Simulation summary

- Hf2PtSe4Te2 (No. 8): rev-vdW-DF2 formation energy per atom -0.86 eV per atom
- P2SiZn (No. 39): PET-OMat-S (machine-learned potential) formation energy per atom -0.29 eV per atom; vs measured: P2SiZn (I-42d): formation enthalpy = -123.9 kJ/mol
- AuBiO2 (No. 194): r²SCAN formation energy per atom -0.76 eV per atom
- CrMoNi2Ti4 (No. 123): GGA-PBEsol formation energy per atom -0.25 eV per atom
- NiRu8 (No. 139): WC (remark: doubtful: it includes the strain energy of another functional's geometry) formation energy per atom 0.11 eV per atom
- RuSe4 (No. 12): SCAN (remark: doubtful: it includes the strain energy of another functional's geometry) formation energy per atom -0.16 eV per atom
- HfZrTi2As2 (Cmcm): AM05 (remark: doubtful: it includes the strain energy of another functional's geometry) formation energy per atom -1.01 eV per atom
- ordered Sn0.5Ge0.5Si2N4 (No. 82): BEEF-vdW formation energy per atom -0.54 eV per atom